Computed values

With GGA-PBEsol, we obtain for ordered Hf$_{0.75}$Zr$_{0.25}$O$_{2}$ (P1, no. 1) an average distance from Hf to its 7 nearest neighbors of 2.142 Å.